DFT results

Ni2Mn3O8 in No. 12, (110) surface; r2SCAN+U+rVV10; semilocal ionisation energy: 6.84 eV; semilocal electron affinity: 5.00 eV
Ba3Ti3O8 in C2/m; HSE06 hybrid DFT; volume: 14.0 Å³ per atom